Relaxed structures from a DFT study of interstitial Zn at the Sb core of the 90° Shockley partial in GaSb (F-43m)

They can include metastable forms and reference structures, such as a clean host or a free molecule. Learned potentials proposed many of the starting structures, and made any amorphous part.

The defect in the dipole's cell (Ga288Sb288Zn, charge +2), relaxed in r2SCAN:
577
Lattice="21.2393 -21.3152 0.0118 23.7565 21.3152 -0.032 0 0 17.3492" pbc="T T T"
Sb 22.122 -18.21 0.024
Ga 24.6 -17.315 0.02
Sb 24.482 -14.659 0.013
Sb 16.97 -14.646 0.021
Ga 19.478 -13.757 0.021
Ga 26.949 -13.731 0.004
Sb 11.881 -11.112 0.027
Sb 19.438 -11.093 0.013
Sb 26.906 -11.092 -0.001
Ga 21.945 -10.216 0.007
Sb 21.97 -7.554 0.006
Ga 31.885 -6.763 0.005
Ga 16.978 -6.652 0.001
Ga 24.476 -6.674 -0.001
Ga 9.311 -6.628 0.021
Sb 31.934 -4.122 0.001
Sb 39.188 -4.053 0.02
Sb 9.221 -3.96 0.024
Sb 17.098 -3.988 -0.005
Sb 24.58 -4.011 -0.002
Ga 27.093 -3.152 -0.008
Ga 4.159 -3.107 0.025
Ga 19.646 -3.111 -0.002
Sb 19.994 -0.461 -0.004
Sb 41.334 -0.466 -0.004
Ga 1.247 0.448 0.041
Sb 38.351 3.04 0.017
Sb 22.846 3.108 -0.007
Sb 15.521 3.231 -0.001
Ga 25.366 4.018 -0.008
Ga 40.84 4.007 0.005
Ga 17.996 4.058 -0.004
Sb 33.1 6.57 0.017
Sb 18.07 6.691 0.002
Sb 25.499 6.674 -0.004
Ga 35.634 7.502 0.005
Ga 20.552 7.572 -0.006
Ga 28.02 7.553 -0.002
Sb 20.577 10.219 0.001
Sb 28.067 10.215 -0.001
Ga 15.611 11.052 0.017
Ga 23.065 11.112 -0.007
Ga 30.587 11.091 0.012
Sb 23.028 13.768 -0.006
Sb 30.563 13.763 -0.001
Ga 18.045 14.616 0.001
Ga 25.523 14.655 -0.008
Sb 25.417 17.314 -0.01
Ga 20.4 18.192 -0.003
Ga 34.425 -3.325 0.132
Sb 3.786 -0.45 0.103
Ga 8.601 0.431 0.085
Ga 38.805 0.381 0.08
Ga 33.101 3.863 0.057
Sb 15.582 13.69 0.055
Ga 14.945 0.671 0.332
Sb 34.655 -0.689 0.404
Ga 12.657 0.66 1.342
Sb 13.228 -3.866 2.009
Sb 11.878 3.15 2.029
Sb 30.63 -11.101 2.143
Ga 13.174 -6.557 2.099
Ga 15.852 -3.051 2.143
Ga 26.194 0.481 2.137
Ga 7.039 4.054 2.126
Ga 14.292 4.142 2.132
Ga 9.421 7.585 2.102
Sb 18.389 -18.201 2.193
Ga 20.878 -17.299 2.192
Sb 20.749 -14.645 2.184
Sb 28.189 -14.623 2.155
Ga 15.662 -13.797 2.191
Ga 23.241 -13.762 2.178
Sb 15.652 -11.109 2.178
Sb 23.193 -11.105 2.173
Ga 33.133 -10.285 2.155
Ga 10.627 -10.172 2.196
Ga 18.173 -10.211 2.184
Ga 25.683 -10.214 2.172
Sb 33.124 -7.658 2.154
Sb 25.7 -7.561 2.169
Sb 10.637 -7.473 2.184
Sb 18.206 -7.537 2.188
Ga 35.592 -6.766 2.249
Ga 20.731 -6.663 2.177
Ga 28.196 -6.697 2.159
Sb 5.463 -3.972 2.201
Sb 20.852 -3.998 2.183
Sb 28.283 -4.039 2.163
Ga 30.777 -3.19 2.172
Ga 23.375 -3.1 2.169
Ga 38.035 -3.08 2.199
Ga 7.973 -3.029 2.234
Sb 31.053 -0.504 2.179
Sb 37.48 -0.505 2.181
Sb 16.401 -0.432 2.241
Sb 23.669 -0.444 2.163
Ga 18.89 0.449 2.197
Ga 42.535 0.462 2.153
Sb 4.6 3.099 2.178
Sb 19.147 3.104 2.168
Sb 26.615 3.116 2.153
Ga 36.991 3.85 2.192
Ga 21.64 4.006 2.166
Ga 29.183 3.983 2.168
Sb 36.895 6.559 2.172
Sb 21.763 6.663 2.164
Sb 29.293 6.654 2.16
Sb 14.353 6.754 2.167
Ga 31.848 7.491 2.197
Ga 16.849 7.562 2.17
Ga 24.26 7.567 2.164
Sb 16.856 10.196 2.181
Sb 24.307 10.226 2.165
Sb 31.873 10.189 2.176
Ga 19.333 11.096 2.168
Ga 26.813 11.117 2.165
Sb 19.292 13.745 2.168
Sb 26.793 13.78 2.165
Ga 21.772 14.641 2.163
Ga 29.303 14.676 2.17
Sb 21.659 17.293 2.158
Ga 24.132 18.193 2.155
Sb 23.799 20.853 2.163
Sb 35.611 -4.134 2.321
Ga 5.09 0.455 2.255
Sb 34.337 2.994 2.28
Sb 7.678 -0.365 2.418
Ga 33.62 0.422 2.603
Sb 12.667 -0.381 3.873
Ga 12.074 -2.98 4.229
Ga 38.861 0.43 4.206
Ga 10.678 4.1 4.229
Sb 24.479 -14.658 4.348
Ga 26.959 -13.772 4.339
Sb 19.447 -11.097 4.346
Sb 26.904 -11.125 4.335
Ga 29.388 -10.26 4.317
Ga 14.395 -10.164 4.335
Ga 21.953 -10.217 4.342
Sb 21.982 -7.556 4.339
Sb 29.381 -7.627 4.325
Sb 14.409 -7.47 4.307
Ga 31.882 -6.856 4.319
Ga 24.482 -6.662 4.335
Sb 31.891 -4.239 4.315
Sb 39.228 -4.052 4.349
Sb 24.595 -4.003 4.331
Ga 19.609 -3.088 4.349
Ga 27.1 -3.121 4.328
Sb 27.349 -0.459 4.306
Sb 41.379 -0.461 4.33
Ga 1.26 0.457 4.342
Ga 29.806 0.51 4.306
Sb 15.44 3.1 4.277
Sb 22.857 3.11 4.333
Sb 8.206 3.221 4.328
Ga 17.924 3.986 4.33
Ga 25.38 4.018 4.327
Ga 40.86 4.011 4.326
Sb 18.039 6.641 4.336
Sb 10.657 6.731 4.256
Sb 25.512 6.679 4.328
Ga 20.526 7.539 4.331
Ga 35.639 7.504 4.342
Ga 13.132 7.597 4.334
Ga 28.035 7.568 4.326
Sb 13.123 10.222 4.335
Sb 20.563 10.193 4.331
Sb 28.091 10.239 4.328
Ga 23.051 11.096 4.334
Ga 30.617 11.137 4.335
Sb 23.018 13.753 4.332
Sb 30.626 13.827 4.33
Ga 18.063 14.618 4.344
Ga 25.51 14.642 4.331
Sb 25.395 17.3 4.327
Ga 20.436 18.195 4.336
Sb 22.129 -18.205 4.361
Ga 24.607 -17.308 4.358
Sb 16.983 -14.646 4.353
Ga 19.488 -13.757 4.352
Sb 11.884 -11.111 4.36
Ga 16.953 -6.613 4.354
Ga 9.392 -6.508 4.361
Sb 17.04 -3.938 4.364
Sb 9.415 -3.796 4.364
Ga 4.129 -3.121 4.358
Sb 3.769 -0.46 4.36
Sb 19.96 -0.438 4.425
Ga 15.15 0.429 4.391
Ga 22.497 0.462 4.369
Sb 30.441 3.094 4.35
Sb 38.366 3.066 4.351
Ga 33.091 3.888 4.445
Sb 33.1 6.586 4.398
Ga 15.623 11.046 4.353
Sb 15.607 13.676 4.378
Ga 34.314 -3.311 4.486
Ga 8.789 0.654 4.684
Sb 33.863 -0.722 5.042
Ga 11.071 0.643 5.697
Sb 31.187 -0.667 6.229
Sb 37.758 -0.481 6.42
Sb 11.827 3.133 6.376
Ga 9.43 7.572 6.444
Sb 18.381 -18.203 6.535
Ga 20.873 -17.304 6.533
Sb 20.745 -14.648 6.526
Sb 28.188 -14.615 6.524
Ga 23.239 -13.767 6.52
Ga 15.711 -13.744 6.517
Sb 15.675 -11.073 6.501
Sb 23.19 -11.109 6.514
Sb 30.633 -11.105 6.484
Ga 33.122 -10.251 6.514
Ga 10.627 -10.172 6.526
Ga 18.194 -10.198 6.512
Ga 25.679 -10.221 6.501
Sb 25.696 -7.57 6.503
Sb 33.118 -7.622 6.516
Sb 10.636 -7.476 6.527
Sb 18.225 -7.535 6.505
Ga 20.747 -6.66 6.506
Ga 28.19 -6.713 6.495
Ga 13.169 -6.558 6.496
Sb 28.258 -4.066 6.496
Sb 5.437 -4.005 6.518
Sb 20.869 -4 6.502
Sb 13.215 -3.865 6.482
Ga 30.749 -3.266 6.457
Ga 7.935 -3.054 6.513
Ga 23.392 -3.101 6.501
Ga 37.99 -3.15 6.502
Sb 23.727 -0.45 6.511
Ga 26.228 0.486 6.496
Ga 42.585 0.466 6.485
Sb 4.597 3.114 6.518
Sb 19.121 3.094 6.505
Sb 26.612 3.126 6.498
Ga 14.309 4.002 6.462
Ga 21.628 3.995 6.497
Ga 29.161 4.018 6.496
Ga 37.071 3.985 6.526
Ga 7.048 4.065 6.525
Sb 14.334 6.652 6.481
Sb 21.756 6.656 6.5
Sb 29.281 6.679 6.501
Sb 36.959 6.653 6.509
Ga 16.819 7.528 6.502
Ga 31.823 7.542 6.532
Ga 24.258 7.553 6.497
Sb 16.847 10.17 6.517
Sb 24.303 10.213 6.5
Sb 31.864 10.222 6.512
Ga 19.331 11.067 6.5
Ga 26.81 11.099 6.497
Sb 19.305 13.713 6.497
Sb 26.782 13.761 6.497
Ga 21.777 14.639 6.505
Ga 29.29 14.648 6.494
Sb 21.678 17.294 6.503
Ga 24.151 18.201 6.505
Sb 23.867 20.868 6.509
Ga 35.61 -6.799 6.559
Sb 35.591 -4.17 6.607
Ga 15.806 -3.01 6.555
Sb 7.344 -0.438 6.618
Ga 4.866 0.454 6.565
Ga 18.658 0.454 6.585
Sb 34.545 3.053 6.615
Sb 16.062 -0.35 6.738
Ga 35.319 0.491 6.89
Sb 11.065 -0.417 8.21
Ga 30.112 0.452 8.498
Sb 14.444 -7.517 8.643
Ga 11.721 -3.01 8.557
Sb 27.531 -0.454 8.582
Ga 38.921 0.418 8.588
Sb 30.477 3.092 8.62
Ga 10.692 4.081 8.56
Sb 10.647 6.708 8.61
Ga 13.135 7.549 8.645
Sb 13.129 10.176 8.648
Sb 22.132 -18.207 8.704
Ga 24.607 -17.308 8.699
Sb 24.49 -14.651 8.689
Sb 16.976 -14.64 8.693
Ga 19.484 -13.751 8.694
Ga 26.957 -13.719 8.68
Sb 11.884 -11.099 8.699
Sb 19.443 -11.088 8.688
Sb 26.92 -11.077 8.674
Ga 14.407 -10.196 8.673
Ga 21.951 -10.208 8.682
Ga 29.413 -10.212 8.652
Sb 29.43 -7.565 8.662
Sb 21.98 -7.546 8.68
Ga 24.486 -6.659 8.673
Ga 31.922 -6.701 8.675
Ga 9.31 -6.625 8.696
Ga 16.979 -6.648 8.677
Sb 39.22 -4.095 8.651
Sb 9.219 -3.958 8.7
Sb 17.099 -3.985 8.671
Sb 24.605 -3.996 8.671
Sb 31.975 -4.046 8.669
Ga 4.165 -3.11 8.706
Ga 19.646 -3.108 8.674
Ga 27.113 -3.097 8.657
Sb 19.998 -0.458 8.674
Sb 41.414 -0.466 8.655
Ga 1.277 0.454 8.742
Ga 22.508 0.464 8.657
Sb 8.269 3.106 8.664
Sb 22.849 3.111 8.668
Sb 38.364 3.051 8.69
Sb 15.519 3.231 8.674
Ga 33.086 3.912 8.713
Ga 25.372 4.018 8.664
Ga 40.857 4.015 8.678
Ga 17.993 4.06 8.671
Sb 33.104 6.604 8.685
Sb 18.068 6.693 8.674
Sb 25.499 6.674 8.67
Ga 35.636 7.521 8.67
Ga 20.551 7.572 8.67
Ga 28.019 7.558 8.67
Sb 20.577 10.219 8.675
Sb 28.065 10.219 8.673
Ga 15.617 11.038 8.686
Ga 23.067 11.109 8.671
Ga 30.586 11.096 8.684
Sb 15.595 13.672 8.718
Sb 23.032 13.764 8.674
Sb 30.561 13.766 8.674
Ga 18.065 14.579 8.659
Ga 25.527 14.652 8.672
Sb 25.423 17.31 8.673
Ga 20.42 18.182 8.667
Ga 34.483 -3.265 8.816
Sb 3.806 -0.451 8.792
Ga 8.598 0.429 8.762
Ga 14.941 0.671 9.008
Sb 35.029 -0.687 9.301
Ga 12.654 0.66 10.017
Sb 37.628 -0.659 10.629
Sb 13.228 -3.864 10.684
Sb 31.103 -0.492 10.738
Sb 11.877 3.15 10.703
Sb 28.188 -14.625 10.83
Sb 23.198 -11.101 10.846
Sb 30.627 -11.105 10.816
Ga 33.129 -10.298 10.823
Ga 25.687 -10.207 10.845
Sb 33.119 -7.674 10.818
Sb 25.711 -7.553 10.839
Ga 20.734 -6.66 10.85
Ga 28.206 -6.678 10.826
Ga 13.174 -6.554 10.774
Sb 28.302 -4.019 10.821
Ga 38.02 -3.273 10.841
Ga 30.796 -3.157 10.84
Ga 23.383 -3.094 10.834
Ga 15.852 -3.048 10.818
Sb 23.715 -0.442 10.82
Ga 26.264 0.466 10.757
Ga 42.532 0.468 10.841
Sb 19.146 3.108 10.842
Sb 26.632 3.111 10.818
Ga 36.951 3.858 10.841
Ga 21.64 4.009 10.839
Ga 29.2 3.983 10.808
Ga 7.038 4.053 10.802
Ga 14.29 4.142 10.807
Sb 36.89 6.567 10.835
Sb 21.762 6.666 10.841
Sb 29.296 6.654 10.826
Sb 14.353 6.753 10.841
Ga 9.419 7.582 10.775
Ga 16.849 7.559 10.845
Ga 24.261 7.566 10.839
Sb 24.307 10.224 10.843
Sb 31.872 10.2 10.85
Ga 19.334 11.091 10.845
Ga 26.813 11.115 10.843
Sb 19.294 13.738 10.847
Sb 26.794 13.777 10.845
Ga 21.772 14.636 10.842
Ga 29.304 14.673 10.849
Sb 21.659 17.29 10.837
Ga 24.132 18.192 10.835
Sb 18.395 -18.197 10.869
Ga 20.884 -17.295 10.87
Sb 20.751 -14.642 10.859
Ga 15.661 -13.797 10.861
Ga 23.244 -13.758 10.853
Sb 15.652 -11.108 10.851
Ga 10.627 -10.166 10.87
Ga 18.174 -10.21 10.858
Sb 10.638 -7.469 10.859
Sb 18.209 -7.536 10.862
Ga 35.598 -6.838 10.923
Sb 5.465 -3.975 10.882
Sb 20.859 -3.994 10.856
Ga 7.973 -3.03 10.913
Sb 16.4 -0.43 10.915
Ga 5.097 0.455 10.944
Ga 18.887 0.452 10.87
Sb 34.297 3.014 10.931
Sb 4.601 3.097 10.857
Ga 31.845 7.507 10.866
Sb 16.857 10.191 10.856
Sb 23.795 20.852 10.85
Sb 35.582 -4.213 10.991
Sb 7.682 -0.366 11.1
Ga 33.566 0.445 11.166
Sb 12.666 -0.381 12.548
Ga 29.827 0.536 12.802
Ga 12.075 -2.98 12.905
Sb 41.247 -0.467 12.945
Ga 38.677 0.447 12.927
Ga 10.678 4.099 12.903
Sb 10.656 6.728 12.93
Sb 22.129 -18.207 13.039
Ga 24.606 -17.309 13.034
Sb 16.97 -14.654 13.026
Sb 24.477 -14.659 13.022
Ga 19.48 -13.764 13.025
Ga 26.957 -13.774 13.014
Sb 11.885 -11.11 13.032
Sb 19.444 -11.101 13.02
Sb 26.902 -11.127 13.008
Ga 29.385 -10.263 12.99
Ga 14.396 -10.163 13.009
Ga 21.951 -10.219 13.015
Sb 21.983 -7.557 13.011
Sb 29.376 -7.629 12.994
Sb 14.411 -7.469 12.981
Ga 31.881 -6.876 12.986
Ga 24.484 -6.661 13.004
Ga 16.954 -6.612 13.027
Ga 9.393 -6.51 13.038
Sb 31.897 -4.261 12.965
Sb 39.214 -4.067 13.047
Sb 24.601 -4.001 12.998
Sb 17.042 -3.938 13.037
Sb 9.417 -3.798 13.041
Ga 4.125 -3.121 13.037
Ga 19.611 -3.087 13.018
Ga 27.107 -3.116 12.984
Sb 3.759 -0.462 13.042
Sb 27.373 -0.454 12.967
Ga 1.246 0.454 13.031
Ga 22.512 0.459 13.018
Sb 15.439 3.101 12.952
Sb 22.861 3.108 13.001
Sb 30.441 3.112 13.013
Sb 38.325 3.091 13.003
Sb 8.207 3.219 13.004
Ga 17.924 3.987 13.005
Ga 25.386 4.013 12.986
Ga 40.849 4.001 12.995
Sb 18.038 6.642 13.014
Sb 25.515 6.675 12.999
Ga 20.524 7.542 13.008
Ga 35.638 7.506 13.013
Ga 13.131 7.593 13.008
Ga 28.039 7.561 12.995
Sb 13.119 10.216 13.008
Sb 20.56 10.196 13.013
Sb 28.092 10.233 13.003
Ga 15.623 11.027 13.032
Ga 23.049 11.096 13.011
Ga 30.617 11.134 13.013
Sb 23.014 13.753 13.013
Sb 30.627 13.824 13.009
Ga 18.057 14.601 13.025
Ga 25.507 14.642 13.008
Sb 25.392 17.299 13.007
Ga 20.414 18.195 13.001
Ga 34.318 -3.321 13.141
Sb 19.969 -0.437 13.088
Ga 15.149 0.43 13.065
Ga 33.08 3.912 13.107
Sb 33.096 6.601 13.066
Sb 15.605 13.652 13.065
Ga 8.793 0.654 13.363
Sb 33.829 -0.727 13.552
Ga 11.074 0.645 14.374
Sb 31.134 -0.729 14.754
Ga 30.746 -3.339 15.124
Ga 42.468 0.449 15.146
Ga 26.206 0.496 15.13
Sb 11.828 3.134 15.052
Ga 14.31 4.004 15.138
Ga 9.428 7.567 15.117
Sb 18.36 -18.208 15.205
Ga 20.858 -17.313 15.204
Sb 20.735 -14.655 15.199
Sb 28.185 -14.618 15.198
Ga 23.231 -13.774 15.193
Ga 15.706 -13.748 15.194
Sb 15.673 -11.077 15.174
Sb 23.183 -11.116 15.187
Sb 30.628 -11.112 15.157
Ga 33.118 -10.262 15.188
Ga 10.628 -10.179 15.203
Ga 18.192 -10.202 15.186
Ga 25.673 -10.229 15.174
Sb 25.685 -7.577 15.175
Sb 33.107 -7.637 15.19
Sb 10.638 -7.481 15.203
Sb 18.224 -7.537 15.178
Ga 35.597 -6.809 15.235
Ga 20.746 -6.663 15.178
Ga 28.179 -6.725 15.165
Ga 13.17 -6.56 15.171
Sb 28.24 -4.077 15.162
Sb 5.437 -4.007 15.193
Sb 20.867 -4.002 15.172
Sb 13.217 -3.867 15.157
Ga 37.962 -3.159 15.199
Ga 7.935 -3.056 15.188
Ga 23.391 -3.106 15.167
Ga 15.807 -3.011 15.228
Sb 23.714 -0.453 15.173
Sb 37.7 -0.494 15.17
Ga 4.867 0.453 15.237
Sb 4.598 3.112 15.192
Sb 19.123 3.093 15.178
Sb 26.603 3.129 15.171
Ga 21.631 3.992 15.166
Ga 29.151 4.012 15.159
Ga 37.056 3.984 15.212
Ga 7.048 4.063 15.199
Sb 14.333 6.654 15.158
Sb 21.757 6.654 15.174
Sb 29.281 6.673 15.177
Sb 36.953 6.651 15.182
Ga 16.819 7.528 15.182
Ga 31.825 7.532 15.213
Ga 24.26 7.55 15.168
Sb 16.845 10.17 15.202
Sb 24.304 10.21 15.175
Sb 31.865 10.214 15.191
Ga 19.325 11.076 15.182
Ga 26.811 11.096 15.172
Sb 19.291 13.726 15.19
Sb 26.782 13.759 15.172
Ga 21.764 14.648 15.178
Ga 29.29 14.646 15.17
Sb 21.656 17.306 15.178
Ga 24.132 18.206 15.175
Sb 23.789 20.867 15.166
Sb 35.566 -4.181 15.275
Sb 7.345 -0.439 15.294
Ga 18.663 0.452 15.251
Sb 34.527 3.058 15.262
Sb 16.065 -0.35 15.409
Ga 35.248 0.482 15.428
Sb 11.068 -0.417 16.885
Zn 32.227 -0.414 17.062
Ga 11.722 -3.011 17.231
Ga 10.693 4.083 17.235
Ga 14.403 -10.203 17.348
Ga 29.399 -10.238 17.326
Sb 29.396 -7.598 17.337
Sb 14.442 -7.522 17.318
Sb 27.363 -0.489 17.288
Ga 22.502 0.462 17.326
Ga 29.813 0.514 17.311
Sb 8.271 3.107 17.338
Sb 30.449 3.1 17.311
Sb 10.647 6.711 17.285
Ga 13.135 7.553 17.322
Sb 13.126 10.181 17.327
